{"compound": "CeSe2S", "space_group": "P21/m, #11", "method": "r²SCAN+rVV10", "avg. Bader vol. (Ce) [Å^3]": 18.4, "avg. Bader vol. (Se) [Å^3]": 30.1, "avg. Bader vol. (S) [Å^3]": 26.0}
{"compound": "Li2Ti2O5", "space_group": "C2/m, #12", "method": "DFT-HSE06", "computed direct band gap [eV]": 5.04, "computed band gap with SOC [eV]": 5.04}
{"compound": "ScZrAl", "space_group": "P4/nmm, #129", "method": "DFT-r2SCAN", "Sc–Al nearest-neighbor distance [angstrom]": 2.98, "Zr–Al nearest-neighbor distance [angstrom]": 3.00}
{"compound": "CeGa2", "space_group": "P6/mmm, #191", "method": "DFT-r2SCAN", "avg. Bader vol. (Ce) [Å^3]": 22.9, "avg. Bader vol. (Ga) [Å^3]": 22.5}
{"compound": "KYSiSe4", "space_group": "P21, #4", "method": "r²SCAN+rVV10", "conduction-band effective mass along b [m0]": 0.65, "electron mass 3° off the a-axis [m0]": 1.1, "electron effective mass at 3° from the normal to the ab plane [m0]": 17}
{"compound": "Ba2InTeO6", "space_group": "Fm-3m, #225", "method": "DFT-r2SCAN", "average partial charge on barium by Bader partitioning [e]": 1.60, "average partial charge on indium by Bader partitioning [e]": 1.89, "average partial charge on tellurium by Bader partitioning [e]": 2.88, "average partial charge on oxygen by Bader partitioning [e]": -1.33}
{"compound": "C16H13ClO2", "space_group": "P21, #4", "method": "r²SCAN+rVV10", "H–O nearest-neighbor distance [angstrom]": 0.99, "C–H nearest-neighbor distance [angstrom]": 1.08, "shortest C–C distance [angstrom]": 1.34, "C–O nearest-neighbor distance [angstrom]": 1.37, "C–Cl nearest-neighbor distance [angstrom]": 1.74}
{"compound": "Ba8In2Si", "space_group": "C2/m, #12", "method": "DFT-r2SCAN", "Fermi-level DOS projected onto Ba 5d orbitals (per eV per Ba atom)": 0.32, "Fermi-level DOS projected onto In 5s orbitals (per eV per In atom)": 0.017, "Fermi-level DOS projected onto In 5p orbitals (per eV per In atom)": 0.35, "Fermi-level DOS projected onto Si 3p orbitals (per eV per Si atom)": 0.17}
{"compound": "C17H12Br2S5", "space_group": "P-1, #2", "method": "r²SCAN+rVV10", "average partial charge on carbon by Bader partitioning [e]": -0.11, "average partial charge on hydrogen by Bader partitioning [e]": 0.07, "average partial charge on sulfur by Bader partitioning [e]": 0.23, "average partial charge on bromine by Bader partitioning [e]": -0.10}
{"compound": "Ca2YSbO6", "space_group": "R3, #146", "method": "DFT-r2SCAN", "formation energy [eV per atom]": -2.9}
{"compound": "CrSeBr", "space_group": "P3m1, #156", "method": "DFT-HSE06", "computed band-gap energy [eV]": 2.0}
{"compound": "Mn2Pd4Cu3", "space_group": "C2/m, #12", "method": "DFT-r2SCAN", "ρλ product along the least favorable axis [×10⁻¹⁶ Ω m²]": 23.9}
{"compound": "C26H40O2", "space_group": "P-1", "method": "DFT-HSE06", "computed band-gap energy [eV]": 3.8}
{"compound": "NaMg2TiF8", "space_group": "Cmmm, #65", "method": "r²SCAN+U", "energy above the convex hull [meV per atom]": 34, "volumetric mass density [g/cm^3]": 3.16}
{"compound": "PbMgMn2F8", "space_group": "Cmmm, #65", "method": "r²SCAN+U", "electron occupation of the 2p subshell per fluorine atom": 5.7, "band center ε_2p − E_VBM of occupied F states [eV]": -4.06}
{"compound": "K2Mn(SO4)F3", "space_group": "P21/c", "method": "r²SCAN+U", "electron effective mass along a [m0]": 13}